DFT results

compound & case & functional & remark & result \\
\hline
adsorbed O atom on CoSi$_2$(110) with mixed Co–Si termination & oxygen coverage of 1.2 nm⁻², most stable position & rev-vdW-DF2 & - & frequency ν of the softest of the three localized O modes with the host held fixed 208 1/cm; O local vibrational mode (LVM) frequency, middle of three, host frozen 557 1/cm; O vib. freq. (fixed host, max. of 3 modes) 576 1/cm \\
one oxygen atom introduced into the amorphous Ru$_{46}$W$_{28}$N$_{26}$ structure & in one cell, at the highest saddle of the easiest endless path, with nearby atoms W 1.95, Ru 1.98, Ru 2.00 Å away & r²SCAN & a learned potential made the glass; no mode is imaginary here, as the unstable one also moves the host & frequency of the lowest of three localized O vibrations with the host held fixed 235 1/cm; vibrational wavenumber of O in the frozen host (intermediate of three modes) 562 1/cm; ω$_{max}$ of the three O vibrational modes in the frozen-host approximation 674 1/cm \\
the transition state for diffusion of O into the Si/Ti-terminated Ti5Si3(0001) surface & 2.1 O atoms/nm², between its most stable site up to 2.15 Å deep and that 2.15 to 4.3 Å deep & rev-vdW-DF2 & - & ν$_⊥$(O) (lower of two modes perpendicular to the path, fixed host) 429 1/cm; higher of the two O vibrational frequencies perpendicular to the path (host atoms fixed) 645 1/cm \\
transition state for diffusion of O into the Si-terminated C49-TiSi2(021) surface & axes a < c < b, the most weakly bound atom of an adsorbed layer of 4.9 O atoms/nm² (4 per cell), with the others left on the surface, between its most stable site up to 2.37 Å deep and that 2.37 to 4.73 Å deep & rev-vdW-DF2 & the real surface would probably be partly covered by its own adatoms & ν$_⊥$(O) (lower of two modes perpendicular to the path, fixed host) 556 1/cm; higher of the two O vibrational frequencies perpendicular to the path (host atoms fixed) 564 1/cm \\
an extra O atom in amorphous Ta39Al14N47 & in one cell, at the highest saddle of the easiest endless path, with nearby atoms Ta 2.01, Ta 2.04, Al 2.19 Å away & r²SCAN & a learned potential made the glass; no mode is imaginary here, as the unstable one also moves the host & frequency of the lowest of three localized O vibrations with the host held fixed 168 1/cm; vibrational wavenumber of O in the frozen host (intermediate of three modes) 322 1/cm; ω$_{max}$ of the three O vibrational modes in the frozen-host approximation 678 1/cm \\
one oxygen atom introduced into the amorphous VN structure & begun with parallel moments, in one cell, at the highest saddle of the easiest endless path, with nearby atoms V 1.93, V 1.98, V 2.00 Å away & GGA-PBEsol & a learned potential made the glass; no mode is imaginary here, as the unstable one also moves the host & frequency of the lowest of three localized O vibrations with the host held fixed 413 1/cm; vibrational wavenumber of O in the frozen host (intermediate of three modes) 451 1/cm; ω$_{max}$ of the three O vibrational modes in the frozen-host approximation 531 1/cm \\